Task: estimate the r²SCAN result for Zr4As3N (Pm-3m) (remark: doubtful: the cell and its end members may not have kept one structure).
Answer: mixing enthalpy with respect to Fm-3m ZrN and Fm-3m ZrAs 379.2 meV per atom